We ran DFT-r2SCAN on palladium solute at the Σ11[1-10](113) symmetrical tilt grain boundary in face-centered cubic copper (substituting for Cu 2.2 Å from the boundary plane, one solute atom per 0.85 nm²) (remark: this method missed its lab check) and found that its segregation energy relative to a substitutional site in bulk Cu (negative = favorable segregation) is -0.01 eV.